Simulation summary

[rev-vdW-DF2] amorphous SiO2 with 4.1 OH/nm², band of the O-C stretch of CH2 bonded to C and O (mixed with the C-C stretch of CH3 bonded to C; one mode per cell) at the reacting site after the step O-H* + SiMe3(OEt) → O-SiMe2(OEt)* + CH4, A_cell = 1.5 nm² (remark: not checked against measurements; one small patch, and a learned potential made the glass; the product may have lower forms): infrared intensity I_⊥ (per cell, field perpendicular to the surface plane) = 1.5 km/mol